Calculated properties

Within SOGGA, a (100)-oriented surface of TaNi7As2 (#139) (5.5 Å thick film) is found to have a work function Φ of 4.56 eV.

A sodium-on-molybdenum substitution (Na(Mo)) in β-zinc molybdate (on 1 of 4 sublattice sites) was studied in r2SCAN, where its net spin magnetisation per cell equals 5 μB and its highest spin magnetic moment among all atomic sites equals 0.958 μB.

A (100)-oriented surface of BaMg5Au2 (#71) (10.8 Å thick film) was studied in PBEsol, where its electronic density of states near the Fermi level (within about 0.2 eV) equals 0.627 states/eV per atom.

Within HSE06, a (100)-oriented surface of CaLa2Ni2 (#65) (4.1 Å thick film) (remark: doubtful: it includes the strain energy of another functional's geometry) is found to have a surface formation energy of 0.77 J m-2.

Au substituting for Ag (next to 8 Ag, 1 Pd and 3 Pt) in PtPd2Ag6 (C2/m) (8.33% Au) was studied in r2SCAN, where its electronic density of states near the Fermi level (within about 0.4 eV) equals 0.297 states/eV per atom.

Within r2SCAN, the (11-20) surface of Cs5CuBi2 (R-3m) (12.9 Å film) is found to have a valence band maximum below the vacuum level of 2.03 eV.

A (001)-oriented surface of Y2InN (#63) (9.6 Å thick film) was studied in HSEsol (remark: doubtful: it includes the strain energy of another functional's geometry), where its surface formation energy equals 1.08 J m-2.

Within SevenNet-0 (machine-learned potential), a neutral boron interstitial (B(i)) in La2Zn4Ga3Sn (#115) (30-atom cell, μ_i = μ_i(pure element)) is found to have a ΔE_f of 1.90 eV.